DFT results

## SnSTe (space group I2₁2₁2₁, No. 24), uniaxial strain ε = -2% along [100]
r2SCAN results
remark: without LO-TO splitting
highest Γ-point phonon frequency: 325 1/cm